r²SCAN+rVV10 gives a (100)-oriented defect chalcopyrite CdAl₂Te₄ surface a surface energy of 0.55 J/m². r²SCAN+rVV10 gives the (11-1) surface of PtTeBr2 [P-1] a surface energy of 0.28 J/m². r²SCAN gives a (110)-oriented NaCaP surface [F-43m] a surface energy of 0.67 J/m². r²SCAN+D4 predicts that a (110)-oriented Cu₂SiSe₃ surface [Cc] has a surface energy of 0.50 J/m². r²SCAN+rVV10 gives a (001)-oriented Pd₂Te surface [Pnma] a surface energy of 0.77 J/m². r²SCAN+rVV10 gives a (001)-oriented orthorhombic perovskite TmRhO₃ surface a surface energy of 2.26 J/m². r²SCAN predicts that a (001)-oriented Ag₂ZnGeTeS₃ surface [Cm] has a surface energy of 0.40 J/m². r²SCAN gives a (001)-oriented Mn₈Rh surface [I4/mmm] a surface energy of 1.78 J/m². r²SCAN predicts that a (103)-oriented LuCuAsO surface [P4/nmm] has a surface energy of 0.89 J/m². r²SCAN predicts that a (001)-oriented NiHf₂N₂ surface [I4/mmm] (spin-unpolarized) has a surface energy of 1.51 J/m². r²SCAN predicts that the (100) surface of LiLa2TaO6 [P21/c] has a surface energy of 0.97 J/m². r²SCAN gives the (111) surface of CuPtO2 [Pmna] a surface energy of 1.23 J/m². r²SCAN gives a (10-1)-oriented Zr₈O₃N surface [P2/m] a surface energy of 2.00 J/m². r²SCAN predicts that a (0001)-oriented LuAgTe₂ surface [P3m1] (remark: may be polar) has a surface energy of 0.34 J/m². r²SCAN gives a (211)-oriented Ti₄Zn₂O surface [Fd-3m] a surface energy of 1.95 J/m². r²SCAN predicts that a (0001)-oriented CaHf₃N₄ surface [P6₃/mmc] has a surface energy of 1.60 J/m².